First-principles data

wurtzite ZnO alloyed with Li and Ga at 16.7% and 16.7% of the cation sites, respectively, fully relaxed, single Zn32Li8Ga8O48 SQS; LDA (remark: not checked against measurements); electromechanical coupling kt²: 9.6 %
wurtzite GaN alloyed with Zn and Hf at 8.33% and 8.33% of the cation sites, respectively, (0001) thin film under +2% biaxial strain, one quasirandom Ga40Zn4Hf4N48 supercell; PBEsol (remark: not checked against measurements); electromechanical coupling kt²: 6.0 %
wurtzite AlN alloyed with Ca and Sn at 25% and 25% of the cation sites, respectively, fully relaxed, single Al24Ca12Sn12N48 SQS; LDA (remark: the same calculation in r2SCAN+rVV10 missed its lab check; the gap is narrow, which makes responses unsure); electromechanical coupling kt²: 11.0 %